intermediate of the gas-phase reaction CoCp(CO)2 + Si(OH)(OSiH3)3 → Co(OH)(CO)2 + Si(OSiH3)3(cyclo[CHCHCHCHCH]), singlet, with both the old and the new bonds, off the path; second reactant: a molecular model of a lone silanol; surface modeled: silica by ωB97X-D3(BJ) -> r(Co–C) of the scissile bond 2.04 Å, MBO of the Co–C bond that breaks in the reaction 2.39, r(Si–O) of the scissile bond 1.90 Å, MBO of the Si–O bond that breaks in the reaction 0.71, r(Co–O) for the bond made in the reaction 2.00 Å, bond order (Mayer) of the Co–O bond formed on going from reactants to products 0.47